| Crystal | Space group | Case | Method | Remark | Result |
|---|---|---|---|---|---|
| o-HfO2 | Pca2_1 | complex of Al replacing Hf and H in an interstitial position (Al_Hf–H_i), charge -1, spin 1/2, about C1 symmetry, nucleus: H with 1 O at 0.98 Å and 1 Hf at 2.38 Å, part of the defect, 2.74 Å from the atom with the most spin | PBEsol on HSE06 geometries | this charge is never the stable one; the electron may be partly the host's own | ¹H isotropic hyperfine coupling constant 17.8 MHz; ¹H anisotropic hyperfine constant b (A∥ = a + 2b) 1.42 MHz; spin-up minus spin-down electron count in the atom's Voronoi cell 0.010 electrons |
| ZrHfO4 | Pc | complex of Al replacing Hf and H in an interstitial position (Al_Hf–H_i), polar orthorhombic phase, Hf and Zr in alternate (001) planes, charge +1, spin 1/2, about C1 symmetry, nucleus: H with 1 O at 0.98 Å and 1 Zr at 2.45 Å, part of the defect, 3.08 Å from the atom with the most spin | HSE06 | a lower, rearranged state exists | ¹H isotropic hyperfine coupling constant 1.17 MHz; ¹H anisotropic hyperfine constant b (A∥ = a + 2b) 4.19 MHz; spin-up minus spin-down electron count in the atom's Voronoi cell 0.004 electrons; spin-up minus spin-down p occupation in the atom's PAW sphere 0.001 electrons |
| wurtzite AlN | P63mc | Zn on Al's site next to interstitial H, charge -1, spin 1/2, about Cs symmetry, nucleus: H with 3 Al at 1.96 to 2.05 Å and 3 N at 2.07 to 2.14 Å, part of the defect and with the most spin | HSE06 | this charge is never the stable one | ¹H isotropic hyperfine coupling constant 1130 MHz; ¹H anisotropic hyperfine constant b (A∥ = a + 2b) 1.24 MHz; spin-up minus spin-down electron count in the atom's Voronoi cell 0.540 electrons; atomic s spin population ρs (PAW sphere) 0.296 electrons; spin-up minus spin-down p occupation in the atom's PAW sphere 0.002 electrons |
| BN | F-43m | O on N's site next to interstitial H, charge +1, spin 1/2, about C3v symmetry, nucleus: H with 1 O at 1.14 Å and 1 B at 1.22 Å, part of the defect and with the most spin | DD-PBE0 on HSE06 geometries | this charge is never the stable one | ¹H isotropic hyperfine coupling constant 429 MHz; ¹H anisotropic hyperfine constant b (A∥ = a + 2b) 52.6 MHz; spin-up minus spin-down electron count in the atom's Voronoi cell 0.285 electrons |